Simulation summary

* Li2 Na2 O4 Sn1 (C2/m), uniaxial strain ∥ [100]: +1.5%: SevenNet-0 (machine-learned potential) energy relative to the unstrained cell 0.958 meV/atom, uniaxial stress, positive in tension 1.644 GPa
* Ag1 In4 Pd2 Sr1 (Immm): LDA volume 21.2 Å³ per atom